Calculated properties

According to LDA, Al6CoNi2 (space group P-31m) (remark: doubtful: it includes the strain energy of another functional's geometry) has a mixing enthalpy with respect to P-3m1 Al2Ni and P-3m1 Al2Co of 6.970 meV/atom.